First-principles data

- zinc-blende GaP (F-43m), O on P's site next to a vacancy of Ga, charge -1, spin 1/2, about C1 symmetry, nucleus: P with 4 Ga at 2.36 to 2.41 Å, 7.44 Å from the atom with the most spin: PBEsol on HSE06 geometries (remark: the isotropic part lacks core polarization; in a test radical the isotropic part was over 25% off the all-electron value) isotropic ³¹P hyperfine coupling constant 27.9 MHz, dipolar ³¹P hyperfine coupling T (A∥ = A_iso + 2T) 13.9 MHz